First-principles data

Crystal & Space group & Case & Theory & Remark & Integrated spin magnetization in the atom's Voronoi volume [electrons] \\
\hline
HfO2 (hafnium oxide) & Pca21 & W dopant on a Hf site, charge +1, spin 1/2, about C1 symmetry, nucleus: Hf with 7 O at 2.03 to 2.26 Å, 3.48 Å from the atom with the most spin & PBEsol on HSE06 geometries & the electron may be partly the host's own & 0.004 \\
3C-SiC & F-43m & Rh on Si's site, 3C polytype, charge -1, spin 1, about Cs symmetry, nucleus: C with 4 Si at 1.87 to 1.89 Å, 4.78 Å from the atom with the most spin, mean of 4 alike & r²SCAN on HSE06 geometries & the ground state is unsure & 0.019 \\